First-principles data

crystal	symmetry	functional	remark	result
Pb2SSe2Zn	Imm2, #44	MACE-MPA-0 (machine-learned potential)	-	energy of formation -0.45 eV per atom
HfSn3S6Se2	C2/m	PET-OMat-S (machine-learned potential)	without LO-TO splitting	top optical phonon 297 cm⁻¹
Ni2Ta5	I4/mmm, #139	DFT-r2SCAN	-	density 15.26 g/cm³; mean distance to the nearest neighbour 2.701 Å; lattice constant a 3.202 Å; lattice constant c 21.69 Å; mean distance from the Ni site to its 14 nearest neighbours 2.815 Å
PtSn3S7Se	R3m	DFT-r2SCAN	doubtful: two programs disagree under PBEsol	mean electron mass 0.51 electron masses